Calculated properties

silicon (100) surface in the 2×1 reconstruction with one hydrogen atom at each end of every dimer, etch step (*Si)2(*SiH)Si(OH) + H2O(g) → (*Si)(*SiH)Si(OH)2 + *SiH (H2O breaking the Si-Si back bond), 1.18 nm² surface cell by HSE06-D3(BJ)//r²SCAN+rVV10 (remark: its k-points omit Γ, so the gap may be too wide) -> theoretical electronic band gap of the thin slab prior to the step, with surface states included 2.09 eV, HOMO level of the slab before the etch step (E_vac = 0) -5.39 eV, lowest unoccupied level of the slab relative to the vacuum level before reaction -3.30 eV, theoretical electronic band gap of the thin slab in the transition structure, with surface states included 1.78 eV, theoretical E_gap (thin slab, incl. surface states, products adsorbed) 2.21 eV
Ge–N bond scission in Ge(OH)3-NH2 (oxidized Ge nitride surface cluster) by aqueous H2O2 with retention of the O–O bond, 3 additional explicit H₂O, etchant at 1 mol L⁻¹, associative reaction path by ωB97M-V/SMD//B3LYP-D4 (remark: this method missed its lab check) -> gas-phase electronic energy component of the Gibbs free energy of activation at 25 °C -38.6 kJ/mol, contribution of implicit solvation to the free energy of activation at 25 °C 27.9 kJ/mol, ZPE contribution to ΔG‡ at 25 °C 3.9 kJ/mol, thermal correction to ΔH‡ at 25 °C (ZPE not included) -7.0 kJ/mol, entropic contribution (−TΔS‡) to the Gibbs free energy of activation at 25 °C 65.6 kJ/mol
Cl ligand loss on Al/Rh-terminated RhAl(110) (Al(CH3CH(CH2)CH3)Cl2* → Al(CH3CH(CH2)CH3)Cl* + Cl*) by optB88-vdW//rev-vdW-DF2 (remark: this method puts whole depositions too far uphill) -> reaction energy E_rxn, non-interacting separate adsorbates 0.04 eV
gaseous Si2F6, name: hexafluorodisilane by ωB97M-V//ωB97X-D3(BJ) -> Si 3p contribution to the orbital occupied by the extra electron at the optimized anion geometry 42 %, Si 3s contribution to the orbital occupied by the extra electron at the optimized anion geometry 30 %, F 2p contribution to the orbital occupied by the extra electron at the optimized anion geometry 16 %, fraction of the excess-electron orbital not spanned by the occupied free-atom shells at the anion equilibrium geometry 10 %, rms radius of the added electron's orbital at the anion equilibrium geometry 1.9 Å
In-Ga-Zn oxide (amorphous, 1:3:2 metal atomic ratio), O atom (neighbours Ga at 1.83 Å (which has 4 O), Ga at 1.87 Å (4 O), Zn at 1.95 Å (3 O); 3.08 Å from the defect) at interstitial H (charge -1; as H on metal; nearest metals Zn at 1.7 Å, Zn at 1.7 Å, Ga at 2.8 Å, Ga at 3.0 Å and Ga at 3.4 Å) by HSE06 on r²SCAN geometries (remark: such values missed their lab check; a learned potential made the glass; usually not the lowest form at this charge; the sign means little, as η is near 1) -> ¹⁷O quadrupolar coupling constant C_Q 5.67 MHz, asymmetry parameter η of the electric field gradient tensor 0.94
overlayer of CH3O on Al-terminated Al3Ti(110), surface cell area 1.4 nm² by optB88-vdW//rev-vdW-DF2 (remark: not checked against measurements; the surface itself rearranges; may be far too high, as forms that rebuild the surface were set aside) -> adlayer formation energy per adsorbate at 12.9 nm⁻², from CH4(g), H2O(g) and H2(g) -0.07 eV
the reaction SiF2(CH3)2* → SiF2CH3* + CH3* on Mo(110) by harmonic transition-state theory on RPBE//rev-vdW-DF2 (remark: DFT didn't follow the whole path; the reactant is unbound in this method, so this means little) -> log10 of the forward rate constant in s⁻¹ at 200 °C -0.4, log10 of the forward rate constant in s⁻¹ at 300 °C 1.6, log10 of the forward rate constant in s⁻¹ at 400 °C 2.9
reaction Co(acac)2(g) + 2/3 Si3H8(g) → CoSi2(s) + 3 C2H2(g) + 4 CO(g) + 20/3 H2(g), acac: acetylacetonate by rev-vdW-DF2 (remark: this method missed its lab check, putting depositions too far uphill) -> reaction energy without zero-point or thermal corrections 11.23 eV, free energy of reaction, ΔGr, at 200 °C and a partial pressure of 1 bar for each gas 1.83 eV, free energy of reaction, ΔGr, at 300 °C and a partial pressure of 1 bar for each gas 0.18 eV, free energy of reaction, ΔGr, at 400 °C and a partial pressure of 1 bar for each gas -1.47 eV
zincblende gallium phosphide [F-43m], interstitial gallium, charge +1, atom: Ga with 4 Ga at 2.57 Å and 6 P at 2.75 to 2.76 Å, part of the defect by r²SCAN ΔSCF (remark: such values missed their lab check, which had only other elements) -> Ga 2p BE shift vs. pristine crystal 0.17 eV, initial-state term of ΔEB(Ga 2p) (defective minus perfect crystal) 0.24 eV, final-state term of the Ga 2p CLS (referenced to the defect-free bulk) -0.07 eV
Ru on Hf's site in a stack of amorphous HfO2 between Ru(0001) electrodes, 2.1 Å from the outermost atomic plane of the electrode at interface 1, coordinated by 5 O and 3 Ru, 10.5×10¹³ cm⁻² by LAK (remark: one site in one model; includes another atom's leaving its site) -> defect-to-electrode electron transfer (Bader charge analysis) -1.17, ruthenium Bader charge 0.81 e
surface step SiI3OC(CH3)(CHC(CH3)(O))* → acac* + SiI3* on the Co/Si-terminated CoSi(100) surface, acac: acetylacetonate by r²SCAN+rVV10//rev-vdW-DF2 (remark: the same calculation in rev-vdW-DF2 missed its lab check; a lower, chelated state may have been missed; only an estimate, as no saddle converged; the slab's lower magnetic state isn't used; further bonds break past the saddle) -> activation energy from the adsorbed reactant 0.72 eV
dicobalt hexacarbonyl tert-butylacetylene adsorbed on bare monoclinic ZrO2(-111), coverage 0.75 per nm², reacted: 2 of its O on 1 Zr, 1 of its Co on 1 O, rearranged, and in the adsorbate 1 Co-C bond opened and 1 C-C and 1 Co-C bonds formed by RPBE-D3//r²SCAN+rVV10 (remark: not checked against measurements; other products may be lower) -> adsorption energy of the reacted state relative to the gas-phase molecule (negative if exothermic) -1.21 eV
gas-phase ion-pair formation e⁻ + SeMeBr → SeBr⁻ + CH3⁺ + e⁻ by B2GP-PLYP-D3(BJ)//ωB97X-D3(BJ) (remark: not checked against measurements) -> thermochemical threshold at 0 K 9.87 eV
gas-phase reaction Ta(NtBu)H(NMe2)2 → Ta(NtBu)(NMe2) + HNMe2 by CCSD(T)//PBE0-D3(BJ) (remark: not checked against measurements) -> heat of reaction at 298 K (ΔH, negative if exothermic) 321.1 kJ/mol
layered hexagonal (held flat) GaN with Zn on 4.17% of the cation sites and Si on 4.17% of the cation sites, stress-free, one quasi-random Ga44Zn2Si2N48 cell by r²SCAN+rVV10 -> average Bader charge per Ga atom 1.71 e, average Bader charge per Zn atom 1.14 e, average Bader charge per Si atom 3.12 e, average Bader charge per N atom -1.74 e
α-cristobalite SiO2(101) with 4.9 single silanols per nm², recoil ejection of Si(OH) from the surface, single 25.19 eV recoil event, entire Si(OH) fragment knocked perpendicularly away from the surface, initially held by 3 Si–O bonds with its Si atom 1.59 Å lower than the highest atom, lateral cell area 1.63 nm², 0 K by r²SCAN molecular dynamics -> ΔPE at 58.25 fs 17.38 eV, ΔPE at 71.58 fs 18.28 eV, ΔPE at 86.33 fs 19.51 eV